Calculated properties

| Crystal | Space group | System | Functional | Remark | Result |
|---|---|---|---|---|---|
| Mg-doped polar orthorhombic ZrO2 (Pca2₁) with Mg on 3.12% of cation sites and charge-compensating vacancies on 1.56% of O sites | - | (001) film with εxx = εyy = +2% in the film plane, one Zr31MgO63 SQS supercell, homogeneous reversal, former spacer layers carrying the polarization afterwards and former polar layers acting as spacers | HSE06 on r2SCAN+rVV10 geometries | not checked against measurements; the path passes a structure below both polar states; may be too low, as this method's own top may lie elsewhere | ferroelectric switching barrier 9.0 meV per formula unit |
| amorphous MoO3 surface bearing 4.1 OH groups per square nanometer, a model of the native oxide on Mo metal | - | reaction O-H* + MoOF4 → O-MoF4(OH)*, cell footprint 1.46 nm², gas pressure set to 10 Pa | transition-state theory on ωB97M-V//r2SCAN+rVV10 | r2SCAN+rVV10 missed its lab check on sticking probabilities; an upper limit; from a constrained structure, not a true saddle; one patch of a glass that a learned potential made; with estimated vibrations | log10 of the forward rate constant from the adsorbed state (s⁻¹) at 250 °C -0.9 |
| isolated Ar⁰–Ti⁰ atom pair | - | lowest electronic state found, head-on collision, vs. center-of-mass energy | scalar-relativistic PBE0 | not checked against measurements | minimum internuclear distance at a collision energy of 1000 eV 0.4736 angstrom; minimum internuclear distance at a collision energy of 3000 eV 0.3103 angstrom |
| amorphous SiO2 with 4.1×10¹⁴ OH/cm² | - | reaction [C4H9O3P]H* + HfCl4 → [C4H9O3P]HfCl3* + HCl at a full inhibitor layer of butylphosphonic acid (bound by BuPO3H2 + OH* → PC4H10O3* + H2O; 3.4 per nm²), cell footprint 1.45 nm², gas pressure set to 10 Pa | transition-state theory on rev-vdW-DF2//r2SCAN+rVV10 | not checked against measurements; a chelated product may be lower; an unconfirmed saddle; one patch of a glass that a learned potential made; the separated products may be too high; the slab has a lower form; with estimated vibrations | log10 of the net rate per site in s⁻¹ at 150 °C, ignoring competing reactions 3.4; log10 of the net rate per site in s⁻¹ at 250 °C, ignoring competing reactions 4.1; log10 of the net rate per site in s⁻¹ at 350 °C, ignoring competing reactions 4.1 |
| gas-phase reaction Zr(CH3O)(MeCp)2(CH3) → Zr(MeCp)2(CH3) + CH3O | - | - | ωB97M(2)//PBE0-D3(BJ) | not checked against measurements | enthalpy of reaction at 298 K 430.4 kJ mol⁻¹ |
| the gas-phase dissociation Rh(hfac)(CO)2⁺ → Rh(hfac)(CO) + CO⁺ | - | hfac: hexafluoroacetylacetonato | ωB97M-V//ωB97X-D3(BJ) | not checked against measurements | dissociation energy (T = 0 K) 7.55 eV |
| diamond cubic Si | Fd-3m | B–Se defect pair (B_Si–Se_Si), charge +1, atom: B with 3 Si at 2.08 Å and 1 Se at 2.46 Å, part of the defect | r2SCAN ΔSCF | such values missed their lab check, which had only other elements; one k-point can split like atoms by about 0.3 eV | initial-state B 1s binding-energy shift with respect to the B_Si defect with charge -1 1.74 eV |
| γ-Nb4N3 | I4/mmm | r2SCAN-relaxed structure | LAK | - | mean Fermi velocity vF 6.61 ×10⁵ m/s |
| Gd-doped polar orthorhombic Hf0.5Zr0.5O2 (Pca2₁) with Gd on 6.25% of cation sites and charge-compensating vacancies on 1.56% of O sites | - | (111) film, in-plane biaxial strain -3%, a single quasi-random Hf15Zr15Gd2O63 configuration | DFT (r2SCAN) | not checked against measurements | a-axis lattice parameter 5.209 angstrom; unit-cell dimension along the b axis 5.027 angstrom; c-axis lattice parameter 5.082 angstrom |
| the gas-phase protolysis Nb((CH3)3CN)(N(CH3)2)3 + HCl → Nb((CH3)3CN)(N(CH3)2)2Cl + HN(CH3)2 | - | - | collision theory for hard spheres 5 Å across | not checked against measurements; no saddle was found, and the real rate may be far lower | upper bound on log10 k_HPL at 100 °C (k in cm³/molecule/s) -9.4; upper bound on log10 k_HPL at 200 °C (k in cm³/molecule/s) -9.4; upper bound on log10 k_HPL at 300 °C (k in cm³/molecule/s) -9.3; upper bound on log10 k_HPL at 400 °C (k in cm³/molecule/s) -9.3 |
| organosilicate glass (SiCOH) with two methyl groups to three Si (modelled as Si27C18O45H54) | - | reaction Si-O + NH3 → Si-NH2 + H-O of one molecule with one Si-O bond, at one 1.64 Å bond picked for a low transition state, with the attacked Si bonded to 3 O and 1 C, and the leaving O to 2 Si at an angle of 130° to the bond | rev-vdW-DF2 on r2SCAN+rVV10 geometries | barely checked against measurements; the glass is a bond-switching model; probably about 0.2 eV too low, to judge by coupled cluster on molecules | ΔE‡ (relative to the separated gas molecule and glass) 0.93 eV; activation energy relative to the molecule's lowest-energy state next to the bond 1.07 eV |
| gas-phase dissociative electron attachment e⁻ + ReO3(OMe) → ReO2(OMe) + O⁻ | - | - | CCSD(T)//ωB97X-D3(BJ) | not checked against measurements; some of this molecule's thresholds have a large triples correction | thermodynamic threshold energy at 0 K 4.44 eV |
| the gas-phase dissociation VBr → V + Br | - | - | CCSD(T)//ωB97X-D3(BJ) | not checked against measurements; includes a large, rough spin-orbit shift; a ground state's spin is unsure | bond strength (BDE, 0 K) 3.55 eV |
| Ni(NO) on Si-terminated NiSi2(111) | - | - | optB88-vdW//rev-vdW-DF2 | the same calculation in rev-vdW-DF2 missed its lab check | ΔEf [Ni(s), NH3(g), H2O(g), H2(g) reference] 2.46 eV |
| CuAl2 | I4/mcm | O trapped at a vacancy of Al, O next to 3 Al | DFT (r2SCAN) | not checked against measurements | vacancy trapping energy of interstitial oxygen neglecting zero-point energy (positive when trapping is favorable) 0.29 eV; vacancy trapping energy of interstitial oxygen with zero-point correction (positive when trapping is favorable) 0.28 eV |
| reaction N(CH3)2* → CH3NCH2* + H* on Si-terminated ZrSi2(021) (axes c < a < b) | - | - | harmonic transition-state theory on optB88-vdW//rev-vdW-DF2 | the same calculation in rev-vdW-DF2 missed its lab check on barriers | log10(kf/s⁻¹) at 200 °C 0.4; log10(kf/s⁻¹) at 300 °C 2.6; log10(kf/s⁻¹) at 400 °C 4.2; lg(k_rev/s⁻¹) at 300 °C, site-normalised, unit coverages 4.6 |
| Ni3Al | Pm-3m | O_i diffusion, P_H2O = P_H2 = 1 bar, hypothetical dilute solution with compound formation suppressed | PBEsol + harmonic transition-state theory on rescaled r2SCAN geometries and vibrations | not checked against measurements; run without spin, though r2SCAN would give the crystal moments | log10 P (permeability in atoms/m/s, T = 100 °C) -19.5; log10 P (permeability in atoms/m/s, T = 400 °C) -1.7; log10 P (permeability in atoms/m/s, T = 800 °C) 6.6 |
| H-covered diamond(001)-2×1 | - | neutral P atom on C's site, 1.01 nm² supercell | r2SCAN+rVV10 | a carrier lies partly on the slab's underside; includes a rearrangement of the surface | Bader charge of the P atom (in the top atomic layer) 1.61 e; Bader charge of the P atom (in the top atomic layer, without that site's H) 1.36 e |
| baddeleyite (ZrO2) | - | C at the O position (C_O), charge +3, spin 1/2, on the O site with 3 Zr at a mean 2.09 Å, about C1 symmetry, nucleus: O with 4 Zr at 2.14 to 2.32 Å, 2.56 Å from the atom with the most spin | hybrid DFT (HSE06) | - | ¹⁷O HFC principal value Aii (lowest in magnitude) -8.05 MHz; intermediate-magnitude principal value of the ¹⁷O hyperfine tensor -8.24 MHz; ¹⁷O principal hyperfine coupling constant (largest in magnitude) -16.8 MHz; core-polarization contribution to the ¹⁷O isotropic hyperfine coupling constant 1.79 MHz |
| MoF2⁻ + S dissociation channel of electron attachment to an isolated MoSF2 molecule | - | - | r2SCAN-D4//ωB97X-D3(BJ) | not checked against measurements; a ground state's spin is unsure | thermodynamic threshold energy at 0 K 3.51 eV |
| α-Al2O3 | R-3c | interstitial Cu, charge +2, spin 1/2, about Ci symmetry, nucleus: O with 4 Al at 1.84 to 2.00 Å, 4.61 Å from the atom with the most spin, mean of 4 alike | r2SCAN on HSE06 geometries | in a test radical the isotropic part was over 25% off the all-electron value | isotropic ¹⁷O hyperfine constant A_iso -1.38 MHz; A_dip(¹⁷O) (A∥ = A_iso + 2A_dip) -0.75 MHz |
| wurtzite GaN | P63mc | In on Ga's site next to a vacancy of N, net spin 0 μB at charge +1 and 1 μB at charge 0 | hybrid DFT (HSE06) | from an extrapolated curve; such values missed their lab check | relaxation energy in charge state 0, from the equilibrium geometry of charge state +1 0.65 eV; S (q = 0, from the q = +1 geometry) 21 |
| gaseous V(OMe)2 | - | name: dimethoxovanadium | ωB97M-V//ωB97X-D3(BJ) | - | vanadium 4s content of the orbital containing the added electron in the relaxed negative ion 59 %; vanadium 3d content of the orbital containing the added electron in the relaxed negative ion 26 %; residual weight of the relaxed anion's extra-electron orbital after projecting out the occupied free-atom shells 13 %; rms radius of the anion orbital holding the extra electron after geometry relaxation 2.7 angstrom |
| Al_i in amorphous MgAl2O4 | - | q = +1, midgap Fermi level, mean over the most stable site in each supercell | HSE06 on r2SCAN geometries | not checked against measurements; a learned potential made the glass | solution energy (atomic Al reference) -2.94 eV |
| HCHO* on Ru(0001) at an EtCp precoverage of 1.9 nm⁻² | - | supercell area of 1.59 nm² | rev-vdW-DF2 | this method missed its lab check on clean surfaces; the clean surface's cell may differ in width | ΔE_ads relative to the clean surface (positive = weaker adsorption) 0.08 eV |
| gaseous WCl5⁻ | - | triplet, anion of: tungsten pentachloride | PBE0-D3(BJ)//ωB97X-D3(BJ) | the singlet is spin-contaminated, so the true gap is probably about twice this | singlet–triplet electronic energy gap (ES − ET) 0.34 eV |
| Au | Fm-3m | Ti_Au at the (111) CTB | DFT (r2SCAN) | - | μ(Ti) at the nearest site to the fault plane 0.72 μB; μ(Ti) far from the fault 0.71 μB |
| clean C54-TiSi2(001) | - | surface Ti atom (bonded to 2 H and 8 Si, and to B of the adsorbate; 0.1 Å above the adsorbate-free surface's top heavy atom) beside reacted B2H6 (rearranged), areal coverage of 0.64 per square nanometer | PBEsol ΔSCF on r2SCAN+rVV10 geometries | its lab check passed, but had no case like this; the thin slab distorts; the surface is metastable, as it has a lower form; its calibration, in a metal, may not carry over; other products may be lower | Fermi-referenced Ti 2p3/2 XPS binding energy calibrated to a single measured peak 454.08 eV |
| gaseous GaMe3(OMe2) | - | name: (dimethyl ether)trimethylgallium | PBE0-D3(BJ)//ωB97X-D3(BJ) | not checked against measurements; the ion is at best metastable; a dipole-bound anion wouldn't show in this basis | electron affinity (adiabatic, anion in loosely held pieces) -0.42 eV |
| dissociation of adsorbed AlHF into AlF* and H* on Al-terminated RuAl(100) | - | - | harmonic transition-state theory on optB88-vdW//rev-vdW-DF2 | the same calculation in rev-vdW-DF2 missed its lab check on barriers | log10(kf/s⁻¹) at 200 °C 5.8; log10(kf/s⁻¹) at 300 °C 7.1; log10(kf/s⁻¹) at 400 °C 8.0; lg(k_rev/s⁻¹) at 300 °C, site-normalised, unit coverages 11.1 |
| H-terminated Ge(110) (one H per surface Ge atom) | - | etch step (*Ge)(*GeH)2GeF + HCl(g) → (*Ge)(*GeH)GeClF + *GeH2 (HCl breaking the Ge-Ge chain bond), cell area 1.36 nm² | r2SCAN+rVV10 | - | newly formed Ge–Cl bond distance in the product state 2.19 angstrom; newly formed Ge–H bond distance in the product state 1.54 angstrom |
| amorphous SiO2 (OH/Si = 1/6, modeled as Si36O75H6) | - | one Ne atom, at one supercell's bottleneck, ringed by 7 Si and 7 O atoms and centred 2.15 Å from the nearest atom of the empty host, with a closest Ne–O contact of 2.52 Å | PBE0-D3(BJ) on r2SCAN+rVV10 geometries | not checked against measurements; the glass is a bond-switching model | Ea for permeation (highest transition state on the easiest route through the glass vs. the free gas) 0.34 eV; bottleneck energy of the easiest diffusion path through the glass, relative to the most stable site 0.43 eV |